Simulation summary

Calculations on the aqueous half-reaction [RuO(H2O)5]²⁺ + H⁺ + e⁻ ⇌ [Ru(OH)(H2O)5]²⁺ with ωB97M-V/C-PCM//B3LYP-D4 with no outer waters (remark: the same calculation in ωB97M-V/SMD missed its lab check) yield a standard reduction potential vs SHE of 1.37 V.